F6 K1 Rb4 [#167]
functional: HSE06
sizes of the largest moments within atomic spheres (F): 0.17 μB

Cl2 H2 Mg1 Ni1 O2 [#156]
functional: HSE06
sizes of the largest moments within atomic spheres (Ni): 1.70 μB
sizes of the largest moments within atomic spheres (Cl): 0.11 μB

O13 P3 V3 Zn1 [#4]
functional: HSE06
sizes of the largest moments within atomic spheres (V): 1.57 μB

Hg3UTe2Br6 [C2/m]
functional: HSE06
sizes of the largest moments within atomic spheres (U): 1.93 μB

Co10 Ge3 O16 [#166]
functional: HSE06
sizes of the largest moments within atomic spheres (Co): 2.64 μB
sizes of the largest moments within atomic spheres (O): 0.10 μB

Fe1 In3 Na4 O8 [#166]
functional: HSE06
sizes of the largest moments within atomic spheres (Fe): 4.11 μB

Cs2 F6 Rb3 [#12]
functional: HSE06
sizes of the largest moments within atomic spheres (F): 0.17 μB

Ag1 Cd2 O8 P2 [#2]
functional: HSE06
sizes of the largest moments within atomic spheres (Ag): 0.54 μB

Br6 Cs1 Mo1 Na1 [#149]
functional: HSE06
sizes of the largest moments within atomic spheres (Mo): 1.52 μB

Ca1 O12 Pd3 Rh4 [#204]
functional: HSE06
sizes of the largest moments within atomic spheres (Rh): 0.39 μB
sizes of the largest moments within atomic spheres (Pd): 0.19 μB
sizes of the largest moments within atomic spheres (O): 0.12 μB

AgPd3Cl8 [C2/m]
functional: HSE06
sizes of the largest moments within atomic spheres (Ag): 0.40 μB
sizes of the largest moments within atomic spheres (Cl): 0.11 μB

C12H25Cl3CuN4 [#146]
functional: HSE06
sizes of the largest moments within atomic spheres (Cu): 0.69 μB

Cd2 Fe1 Na3 O6 [#12]
functional: HSE06
sizes of the largest moments within atomic spheres (Fe): 2.97 μB

Cu1 F6 H2 Hg1 [#14]
functional: HSE06
sizes of the largest moments within atomic spheres (Cu): 0.82 μB

Fe1 Mg1 O8 Se2 [#119]
functional: HSE06
sizes of the largest moments within atomic spheres (Fe): 3.57 μB

Cl6 Sn1 Tl1 V1 [#149]
functional: HSE06
sizes of the largest moments within atomic spheres (V): 1.77 μB

Cs2 Pt1 S4 V1 [#70]
functional: HSE06
sizes of the largest moments within atomic spheres (Pt): 0.36 μB

F4 Li1 U1 [#15]
functional: HSE06
sizes of the largest moments within atomic spheres (U): 2.53 μB

Ag2Be2F7 [C2/m]
functional: HSE06
sizes of the largest moments within atomic spheres (Ag): 0.34 μB

Ac2 Co1 Li1 O6 [#139]
functional: HSE06
sizes of the largest moments within atomic spheres (Co): 1.79 μB

NaNb3Cl8 [R-3m]
functional: HSE06
sizes of the largest moments within atomic spheres (Nb): 0.67 μB

Pb2Cu3O2(NO3)2(SeO3)2 [Cmc21]
functional: HSE06
sizes of the largest moments within atomic spheres (Cu): 0.73 μB
sizes of the largest moments within atomic spheres (O): 0.21 μB

Lu1 Mo1 O4 [#15]
functional: HSE06
sizes of the largest moments within atomic spheres (Mo): 0.48 μB

Br6 Pb1 Ti1 Tl1 [#1]
functional: HSE06
sizes of the largest moments within atomic spheres (Ti): 0.86 μB

Ag1 Cu1 F8 Pd2 [#2]
functional: HSE06
sizes of the largest moments within atomic spheres (Cu): 0.82 μB
sizes of the largest moments within atomic spheres (Pd): 0.43 μB
sizes of the largest moments within atomic spheres (F): 0.10 μB

C9H6Cu3O9 [#11]
functional: HSE06
sizes of the largest moments within atomic spheres (Cu): 0.77 μB

Rb3Tl3CrBr8 [C2/m]
functional: HSE06
sizes of the largest moments within atomic spheres (Cr): 3.61 μB

FeP2O7 [P21/m]
functional: HSE06
sizes of the largest moments within atomic spheres (Fe): 4.11 μB
sizes of the largest moments within atomic spheres (O): 0.24 μB

Ag1 F8 Na2 Zn1 [#2]
functional: HSE06
sizes of the largest moments within atomic spheres (Zn): 0.31 μB
sizes of the largest moments within atomic spheres (F): 0.18 μB

Ba3 Fe2 O9 Sn1 [#164]
functional: HSE06
sizes of the largest moments within atomic spheres (Fe): 3.64 μB

Br6 In2 U1 [#14]
functional: HSE06
sizes of the largest moments within atomic spheres (U): 1.94 μB

Cl5 In2 Mn1 Na1 [#36]
functional: HSE06
sizes of the largest moments within atomic spheres (Mn): 4.39 μB